Simulation summary

With DFT-LDA, we obtain for Hf2NS (P63/mmc) (remark: doubtful: it includes the strain energy of another functional's geometry) a formation energy of -2.03 eV atom⁻¹. With r2SCAN+rVV10, we obtain for RbInO₂ (R3̄m, #166) a formation energy of -1.84 eV atom⁻¹. Calculations on CaSiF6 (Fm-3m) with SevenNet-0 (machine-learned potential) yield a formation energy of -3.46 eV atom⁻¹. In the lab, CaSiF6 (tetragonal) shows a formation enthalpy of -3.659 eV/atom (298.15 K). With SevenNet-l3i5 (machine-learned potential), we obtain for ZrRh₂Ni (P4/mmm, #123) a formation energy of -0.64 eV atom⁻¹. Calculations on TiPdNiGa (F-43m) with GGA-PBEsol yield a formation energy of -0.59 eV atom⁻¹. With rVV10, we obtain for ZrMoSe₃Te (P3m1, #156) a formation energy of -0.74 eV atom⁻¹. With r²SCAN, we obtain for HfCl4 (I41/amd) a formation energy of -1.98 eV atom⁻¹. Experiment gives HfCl4 (P2/c) a formation enthalpy of -991 kJ/mol. With DFT-LDA, we obtain for WGeSi (Cmmm, #65) a formation energy of -0.21 eV atom⁻¹. Calculations on MgAg₂TiS₄ (I4̄, #82) with OFR2 yield a formation energy of -0.93 eV atom⁻¹. With RPA@r2SCAN, we obtain for A15 V3Pd (Pm-3n) a formation energy of -0.17 eV atom⁻¹. With HSE, we obtain for Ti₄AuAsO₂ (P6̄m2, #187) (remark: doubtful: it includes the strain energy of another functional's geometry) a formation energy of -1.48 eV atom⁻¹. With MS1, we obtain for InSc2Hf (P4/mmm) a formation energy of -0.27 eV atom⁻¹. With PET-OMAD-S (machine-learned potential), we obtain for Ta₅Sn (Cmmm, #65) a formation energy of -0.04 eV atom⁻¹. Calculations on Cd2CuInSe4 (Cm) with PBEsol+D3 (remark: doubtful: it includes the strain energy of another functional's geometry) yield a formation energy of -0.44 eV atom⁻¹. With DFT-LDA, we obtain for ordered Ga₁.₅Al₀.₅PBi (Amm2, #38) (remark: doubtful: it includes the strain energy of another functional's geometry) a formation energy of -0.08 eV atom⁻¹. With r²SCAN, we obtain for ScIn₃O₆ (R3, #146) a formation energy of -2.32 eV atom⁻¹. With PBEsol+SOC, we obtain for TaAs (I41md) (remark: doubtful: it includes the strain energy of another functional's geometry) a formation energy of -0.59 eV atom⁻¹. With PET-OMat-S (machine-learned potential), we obtain for TiSnS₂Te₂ (C2, #5) a formation energy of -0.49 eV atom⁻¹. With HSE, we obtain for RbCuO₂ (Cmcm, #63) a formation energy of -0.94 eV atom⁻¹. Calculations on ZrAuCuZn (F4̄3m, #216) with HSE yield a formation energy of -0.39 eV atom⁻¹. With r²SCAN, we obtain for ordered Na₀.₅Li₀.₅InO₂ (I4̄, #82) a formation energy of -1.76 eV atom⁻¹. With MACE-MPA-0+D3(BJ) (machine-learned potential), we obtain for Ca₂Zn₃S₄Se (I4̄m2, #119) a formation energy of -1.21 eV atom⁻¹. With MACE-MPA-0 (machine-learned potential), we obtain for MoPt3 (P63/mmc) a formation energy of -0.26 eV atom⁻¹. With GGA-PBEsol, we obtain for PdGaO2 (P63/mmc) a formation energy of -1.30 eV atom⁻¹.